Formula	Case	Functional	Remark	Result
amorphous In-Zn oxide (In:Zn = 1:2)	Zn atom (bonded to 4 O; 2.89 Å from the defect) at interstitial H (charge -1; as a hydroxyl; nearest metals Zn at 2.5 Å, Zn at 2.6 Å, Zn at 2.7 Å, Zn at 2.8 Å and Zn at 2.9 Å)	DFT (r2SCAN)	such values missed their lab check; a learned potential made the glass; it may ionize in a larger cell; metals trap two of the electrons, and in HSE06 such forms are almost never as stable as charge +1; includes a lasting rearrangement of the glass	quadrupole coupling C_Q of ⁶⁷Zn 23.0 MHz; field-gradient asymmetry η 0.57
amorphous gallium-zinc oxide (1:1 Ga:Zn)	Zn atom (bonded to 4 O at 1.94 to 2.14 Å) (the lower in coupling of 2 such), defect-free, quenched sample 4	DFT (r2SCAN)	such values missed their lab check; a learned potential made the glass	quadrupole coupling C_Q of ⁶⁷Zn 17.9 MHz; field-gradient asymmetry η 0.75
amorphous In-Ga-Zn oxide (In:Ga:Zn = 1:1:4)	Zn atom (with a share of the trapped electrons; neighbours O at 2.00, 2.07, 2.14 and 2.25 Å; nearest metal In at 2.65 Å; 2.74 Å from the defect) at interstitial H (charge -1; as a hydroxyl; nearest metals Ga at 2.4 Å, Ga at 2.6 Å, Ga at 2.6 Å, Zn at 2.7 Å and Zn at 2.8 Å)	LAK on r2SCAN geometries	such values missed their lab check; a learned potential made the glass; it may ionize in a larger cell; metals trap two of the electrons, and in HSE06 such forms are almost never as stable as charge +1; includes a lasting rearrangement of the glass	quadrupole coupling C_Q of ⁶⁷Zn -11.9 MHz; field-gradient asymmetry η 0.68
amorphous indium-zinc oxide (1:5 In:Zn)	Zn atom (bonded to 4 O at 1.94 to 1.98 Å), defect-free, quenched sample 6	DFT (r2SCAN)	such values missed their lab check; a learned potential made the glass	quadrupole coupling C_Q of ⁶⁷Zn 9.1 MHz; field-gradient asymmetry η 0.77
amorphous Ga-Zn oxide (Ga:Zn = 1:2)	Zn atom (bonded to 4 O; 3.30 Å from the defect) at interstitial H (charge -1; as a hydroxyl; nearest metals Zn at 2.3 Å, Zn at 2.4 Å, Zn at 2.4 Å, Zn at 2.7 Å and Ga at 2.9 Å)	HSE06 on r2SCAN geometries	such values missed their lab check; a learned potential made the glass; it may ionize in a larger cell; metals trap two of the electrons, and in HSE06 such forms are almost never as stable as charge +1; includes a lasting rearrangement of the glass	quadrupole coupling C_Q of ⁶⁷Zn 24.6 MHz
amorphous Ga-Zn oxide (Ga:Zn = 1:5)	Zn atom (bonded to 4 O; 3.48 Å from the defect) (the higher in coupling of 2 such) at an O vacancy with one H 2.8 Å away (charge -1; as H on metal; the missing O was bonded to 1 Ga and 2 Zn; the metals nearest to the vacant site are Zn at 1.5 Å, Ga at 1.6 Å, Zn at 1.9 Å, Zn at 3.2 Å and Zn at 3.5 Å)	HSE06 on r2SCAN geometries	such values missed their lab check; a learned potential made the glass; metals trap two of the electrons, and in HSE06 such forms are almost never as stable as charge +1	quadrupole coupling C_Q of ⁶⁷Zn 21.0 MHz
non-crystalline In–Ga–Zn oxide with [In]:[Ga]:[Zn] = 5:1:6	Zn atom (bonded to 5 O; 3.03 Å from the defect) at an O vacancy with one H 3.7 Å away (charge -1; as H on metal; the missing O was bonded to 2 In and 2 Zn; the metals nearest to the vacant site are Zn at 1.8 Å, In at 2.0 Å, Zn at 2.3 Å, In at 2.7 Å and In at 3.4 Å)	DFT (r2SCAN)	such values missed their lab check; a learned potential made the glass; it may ionize in a larger cell; metals trap two of the electrons, and in HSE06 such forms are almost never as stable as charge +1	quadrupole coupling C_Q of ⁶⁷Zn 18.3 MHz; field-gradient asymmetry η 0.88
amorphous In-Zn oxide (In:Zn = 1:3)	Zn atom (bonded to 4 O; 3.66 Å from the defect) at interstitial H (charge -1; as H on metal; nearest metals Zn at 1.6 Å, Zn at 1.7 Å, Zn at 2.8 Å, Zn at 3.1 Å and Zn at 3.2 Å)	LAK on r2SCAN geometries	such values missed their lab check; a learned potential made the glass; usually not the lowest form at this charge; includes a lasting rearrangement of the glass	quadrupole coupling C_Q of ⁶⁷Zn 19.5 MHz
amorphous In-Ga-Zn oxide (In:Ga:Zn = 1:3:6)	Zn atom (bonded to 4 O; 3.71 Å from the defect) at interstitial H (charge -1; as H on metal; nearest metals Zn at 1.7 Å, Zn at 1.7 Å, Zn at 3.1 Å, Zn at 3.1 Å and Zn at 3.3 Å)	HSE06 on r2SCAN geometries	such values missed their lab check; a learned potential made the glass; usually not the lowest form at this charge	quadrupole coupling C_Q of ⁶⁷Zn 11.7 MHz